DFT results

| Compound | Method | Remark | Pressure (p) [GPa] |
|---|---|---|---|
| Si55H45 glass (1.650 g/cm3) | r2SCAN+rVV10 | a learned potential made the glass | 0.6 |